Formula  Case  Functional  Remark  Smallest-magnitude principal value of the ²⁷Al hyperfine tensor [MHz]  Intermediate-magnitude principal value of the ²⁷Al hyperfine tensor [MHz]  Largest-magnitude principal value of the ²⁷Al hyperfine tensor [MHz]
wurtzite AlN  Si–Zr defect pair (Si_Al–Zr_Al), charge 0, spin 1, about C1 symmetry, nucleus: Al with 4 N at 1.84 to 1.91 Å, 3.19 Å from the atom with the most spin  hybrid DFT (HSE06)  the isotropic part lacks core polarization  5.18  6.09  7.04
θ-Al2O3  Mg–H defect pair (Mg_Al–H_i), charge +1, spin 1/2, on the Al site with 6 O at a mean 1.93 Å, about C1 symmetry, nucleus: Al with 4 O at 1.73 to 1.83 Å, 1.83 Å from the atom with the most spin  hybrid DFT (HSE06)  HSE06, which gave the structure, may spread the hole too far; the isotropic part lacks core polarization  -19.5  -23.3  -23.5